Q: What does r2SCAN give for an In atom (bonded to 6 O; 3.86 Å from the defect) at interstitial H (charge -1; as H on metal; nearest metals In at 1.9 Å, In at 1.9 Å, In at 2.8 Å, In at 3.0 Å and In at 3.3 Å) in amorphous In-Ga mixed oxide with a molar In-to-Ga ratio of 2:1 (remark: not checked against measurements; a learned potential made the glass; usually not the lowest form at this charge; includes a lasting rearrangement of the glass; without the cell's charged background, about 0.2 eV higher per unit of positive charge; with the core hole its sign may differ)?
A: The initial-state contribution to the In 1s binding energy shift from the average over In atoms in the defect-free film is -0.21 eV and the initial-state ΔBE(In 1s) vs. the same atom without the defect is -0.01 eV.